Computed values

trigonal IrNi₂Te₆ [P-31m, #162], 193Ir Mössbauer spectroscopy by r2SCAN+rVV10 => quadrupolar splitting for Ir 1.35 mm/s, main component Vzz of the EFG tensor at Ir 8.75 ×10²¹ V/m², electric field gradient asymmetry η at the iridium nucleus 0.00
BaLa2O4 [Fd-3m], V on La's site, in the growth that favours it most by r2SCAN with HSE06 band edges (remark: further charges may be stable) => ΔEf(q = -4) with the Fermi energy at the VBM 20.82 eV
hexagonal Al₃AuCa₃Sn₂ [P-62m, #189] by r2SCAN meta-GGA => absolute value of eQV_zz/h at the gold nucleus 13.7 MHz, highest Au NQR frequency 6.87 MHz
tetragonal AgCdCuSe₄Sn [I-4, #82] by HSE06 + SOC => undoped a-axis Seebeck coefficient at 300 K -709 uV/K, undoped a-axis Seebeck coefficient at 600 K -362 uV/K, undoped a-axis Seebeck coefficient at 900 K -237 uV/K, Seebeck coefficient Sc of the undoped material at 300 K -744 uV/K, Seebeck coefficient Sc of the undoped material at 600 K -355 uV/K, Seebeck coefficient Sc of the undoped material at 900 K -222 uV/K